Q: What does GGA-PBE give for rhombohedral Fe3Y (R-3m) (ε_biax = -1.6% in the (0001) plane)?
A: The volume is 14.8 Å3/atom.

Task: estimate the DFT-LDA result for trigonal AlBGaN3 (P3m1).
Answer: computed bandgap 2.80 eV

Q: What does GGA-PBE give for Co2SSb2O (Pm) (+1.5% biaxial strain in the (010) plane)?
A: The energy relative to the unstrained structure is 4.325 meV per atom and the mean in-plane stress (negative in compression) is 2.816 GPa.

Q: What does r2SCAN+rVV10 give for B2 CuPd?
A: The mean Fermi speed is 4.113 10⁵ m/s, the Voigt–Reuss–Hill shear modulus is 54.12 GPa, the Young's modulus E in the Hill approximation is 147.7 GPa, the C11 is 210.3 GPa, the C12 is 168.1 GPa and the C44 is 99.55 GPa.